First-principles data

Formula & Symmetry & Functional & Result \\
\hline
Na$_2$GeS$_3$ & Aea2 & DFT-r2SCAN & density-of-states mass of the electrons 0.66 mₑ; density-of-states mass of the holes 1.26 mₑ; electrons' least distance to the next band, among the states near their edge 0.26 eV; electron mass in the lightest direction 0.66 mₑ; electron mass in the heaviest direction 0.89 mₑ; distance from the electrons' edge to the other spin's 0.00 eV \\
SnScS$_3$ & R-3 & r2SCAN+rVV10, without spin-orbit coupling, at 300 K & density-of-states mass of the electrons 3.24 mₑ; density-of-states mass of the holes 3.74 mₑ \\
PbBa$_3$S$_4$ & Pm-3m & r2SCAN+rVV10 & density-of-states mass of the electrons 0.92 mₑ; density-of-states mass of the holes 0.28 mₑ; electrons' least distance to the next band, among the states near their edge 0.00 eV; electron mass in the lightest direction 0.26 mₑ; electron mass in the heaviest direction 0.26 mₑ; distance from the electrons' edge to the other spin's 0.00 eV \\